Simulation summary

CCSD(T) on pairs of molecules (with Hartree-Fock, MP2 and D4 for the rest) gives ClF3 (space group No. 62) a CCSD(T) lattice energy of 48.1 kJ mol⁻¹.